formula & space group & system & theory & result \\
\hline
Ba2IrNiZn6 & R-3m & - & BEEF-vdW & density of states within about 0.2 eV of the Fermi level 0.389 states/eV per atom \\
CaSeO3 & P21/c & -0.75% biaxial strain in the (010) plane & r2SCAN & energy relative to the unstrained cell 0.889 meV/atom; mean in-plane stress, positive in tension -0.986 GPa \\
Sr2CaNP & Imma & - & HSE06 & electron effective mass 0.26 electron masses \\
Ti3Cr3C4 & P3m1 & - & r2SCAN & magnetic moment 0.62 μB per atom \\